DFT results

Formula	Space group	System	Functional	Remark	Electron-phonon coupling strength λ	Electron mean free path at room temperature [nm]	experiment
Sc₆Ga₂O	Fm3̄m	lattice parameters set to Sc₆Al₂O values	PBEsol	-	0.427	3.198	-
W	Im-3m	+2.25% uniaxial strain along [110]	PBEsol	-	0.303	16.71	unstrained W (Im-3m): electron–phonon coupling constant = 0.26 (femtosecond pump-probe reflectivity)
Ti₂TaGeSi₅	C2	-	r2SCAN	-	0.261	14.56	-
TiTaWRh	F4̄3m	-	r2SCAN	-	0.151	18.70	-
ScNiCu	Cmcm	-	r2SCAN	-	0.338	6.231	-
CaAgZnAl2	Imm2	on the lattice of SrAgZnAl2	PBEsol	-	0.527	6.952	-
IrRu₃	Cmmm	-	PBEsol	-	0.591	6.500	-
Sr₂IrPdN₂	Pmmm	-	r2SCAN	-	0.095	33.03	-
SnCu	Cmcm	-	r2SCAN	-	0.484	11.32	-
Cu₂Au	Immm	-	PBEsol	-	0.141	34.29	-
Mo₂VSi₆	C222	lattice parameters set to Ti₂VSi₆ values	r2SCAN	-	0.228	7.570	-
CoPtAl₅	Cm	-	r2SCAN	-	0.311	11.09	-
CaYAgZn	F-43m	-	r2SCAN	-	0.384	6.492	-
Au₃Pd	Pmm2	-	PBEsol	-	0.126	35.16	-
LaPt₄Pd	F4̄3m	-	r2SCAN	-	0.284	7.412	-
MgZrPdCu	F4̄3m	-	r2SCAN	-	0.678	3.209	-
Ca₂PdPtN₂	Pmmm	-	r2SCAN	doubtful	0.110	26.78	-
Pd₂B	C2/m	lattice parameters set to Ni₂B values	r2SCAN	-	0.192	26.12	-
TaNbPt	Fmmm	lattice parameters set to TaNbCo values	PBEsol	-	0.681	2.632	-
Ti₆O	Cmmm	-	PBEsol	-	0.352	3.859	-
CuAg₃	Pm3̄m	lattice parameters set to PdAg₃ values	PBEsol	-	0.173	32.48	-
TiP₄	C2/m	-	r2SCAN	-	0.397	7.030	-
PtGe2	Pnnm	-	PBEsol	-	0.406	7.618	-
CoNiGe₂	Pmc2₁	-	r2SCAN	-	0.260	7.096	-
Cu₃Zn	Pmm2	-	PBEsol	-	0.181	27.44	-
Ni₄AuCuSn₂	Amm2	-	r2SCAN	-	0.304	7.579	-
Ag₂Au	Cmcm	lattice parameters set to Ag₂In values	PBEsol	-	0.237	22.81	-
FeB-type HfSi	-	-	r2SCAN	-	0.146	18.10	-
CaZn3Ge	I4mm	-	r2SCAN	doubtful: it relaxed to a cell whose proportions differ from the given one's by over 8%	0.372	11.72	-
TaNb₂HfN₄	Pmm2	lattice parameters set to TaNb₂VN₄ values	r2SCAN	-	0.252	8.104	-
HfNb	P21/m	-	r2SCAN	doubtful	2.281	1.038	-
LaRhPt	Imma	-	r2SCAN	-	0.499	3.620	-